Q: What does r2SCAN meta-GGA give for Ge migration by the interstitial mechanism in α-Al2O3 (R-3c) (path: the lowest for long-range travel, charge +4) (remark: a rival form or path lies close; not checked against measurements)?
A: The lowest principal value of the migration dipole tensor, P_saddle − ⟨P_ground⟩ with the ground state averaged over its orientations (positive when it dilates the lattice) is 1.5 eV, the intermediate principal value of the saddle-point elastic dipole tensor relative to the orientation-averaged ground state (positive = expansive) is 8.7 eV and the highest principal value of the activation elastic dipole tensor (saddle point minus orientation-averaged ground state, positive for expansion) is 23.6 eV.

Task: estimate the HSE06 hybrid DFT result for C diffusing interstitially in monoclinic Ga2O3 (path: the lowest for long-range travel along one line, charge +4) (remark: a rival form or path lies close; not checked against measurements).
Answer: lowest principal value of the migration dipole tensor, P_saddle − ⟨P_ground⟩ with the ground state averaged over its orientations (positive when it dilates the lattice) -4.7 eV, intermediate principal value of the saddle-point elastic dipole tensor relative to the orientation-averaged ground state (positive = expansive) -1.3 eV and highest principal value of the activation elastic dipole tensor (saddle point minus orientation-averaged ground state, positive for expansion) 3.7 eV

Task: estimate the r2SCAN meta-GGA result for Ru diffusing interstitially in HfO2 (Pca21) (path: the lowest for long-range travel along one line, charge +1) (remark: a rival form or path lies close; the supercell may bias an open shell's anisotropy; a loosely converged saddle; not checked against measurements).
Answer: lowest principal value of the migration dipole tensor, P_saddle − ⟨P_ground⟩ with the ground state averaged over its orientations (positive when it dilates the lattice) -9.2 eV, intermediate principal value of the saddle-point elastic dipole tensor relative to the orientation-averaged ground state (positive = expansive) 0.5 eV and highest principal value of the activation elastic dipole tensor (saddle point minus orientation-averaged ground state, positive for expansion) 14.8 eV

Task: estimate the HSE06 hybrid DFT result for vanadium diffusing interstitially in 4H-SiC (P63mc) (path: the lowest for long-range travel within one plane, charge +2) (remark: the supercell may bias an open shell's anisotropy; not checked against measurements).
Answer: lowest principal value of the migration dipole tensor, P_saddle − ⟨P_ground⟩ with the ground state averaged over its orientations (positive when it dilates the lattice) -7.1 eV, intermediate principal value of the saddle-point elastic dipole tensor relative to the orientation-averaged ground state (positive = expansive) 2.4 eV and highest principal value of the activation elastic dipole tensor (saddle point minus orientation-averaged ground state, positive for expansion) 25.2 eV